ε-GaSe(0001)/CeO2(111); r2SCAN+rVV10; work of separation: 0.46 J/m²; shortest distance across: 3.36 Å; interface dipole: -0.44 eV
MgPd(110)/SnSe(010) [Cmcm]; r2SCAN+rVV10 (remark: this method failed a lab check: work of separation); work of separation: 0.99 J/m²